Formula & Symmetry & Theory & Result \\
\hline
CsYMnI6 & No. 149 & r²SCAN+U+rVV10 & energy above the convex hull 51 meV per atom; crystallographic density D_x 4.02 g/cm^3; ΔH_f (incl. SOC) -1.352 eV atom⁻¹ \\
delta-aluminum oxyhydroxide & No. 31 & r²SCAN & average electron effective mass 0.40 m0 \\